PBEsol predicts that Mg2SSe4TeZn4 (No. 12) has a lowest zone-centre optic mode frequency (negative when imaginary) of -82.70 cm-1.

HSE06 predicts that C3GeSi4 (No. 25) (+1% biaxial strain in the (001) plane) has a lowest zone-centre optic mode frequency (negative when imaginary) of 140.0 cm-1.

PBEsol predicts that Cu2Sb-type MnAlGe (P4/nmm) (-2% uniaxial strain along [001]) has a lowest zone-centre optic mode frequency (negative when imaginary) of 123.0 cm-1.

r2SCAN gives NaCdPS4 (I-4) a lowest zone-centre optic mode frequency (negative when imaginary) of 34.70 cm-1, an average electronic part of the relative permittivity of 3.959, a direction-averaged n(0) of 1.990 and a linear birefringence (e-ray index minus o-ray index) of -0.012.

PBEsol gives Hf3InZn2 (No. 123) (-0.5% uniaxial strain along [001]) a lowest zone-centre optic mode frequency (negative when imaginary) of 63.63 cm-1.

r2SCAN gives MgHg3Se3Te (Pmm2) a lowest zone-centre optic mode frequency (negative when imaginary) of 10.45 cm-1.

r2SCAN predicts that NbPSi (No. 129) (+3% shear strain between [001] and [110]) has a lowest zone-centre optic mode frequency (negative when imaginary) of 123.2 cm-1.

PET-OMat-S (machine-learned potential) gives Ca3NaZn2 (No. 99) (on the lattice of SrCa3Zn2) a lowest zone-centre optic mode frequency (negative when imaginary) of 42.94 cm-1.

PBEsol+D3(BJ) predicts that NaSTl (No. 156) has a lowest zone-centre optic mode frequency (negative when imaginary) of 122.4 cm-1.

PBEsol predicts that LaPtGe3 (I4mm) has a lowest zone-centre optic mode frequency (negative when imaginary) of 78.26 cm-1, an ab-plane electron-phonon resistivity at 300 K of 14.50 μΩ-cm, a ρc (phonon-limited, 300 K) of 40.21 μΩ-cm, a dimensionless electron–phonon coupling λel-ph of 0.326 and an electron mean free path λ (300 K) of 11.05 nm.

MEAM (force field) gives rock-salt titanium monocarbide (No. 225) (-1% uniaxial strain along [111]) a lowest zone-centre optic mode frequency (negative when imaginary) of 689.5 cm-1.

r2SCAN predicts that GeNi3 (No. 194) (+2.4% uniaxial strain along [1-100]) has a lowest zone-centre optic mode frequency (negative when imaginary) of 29.82 cm-1.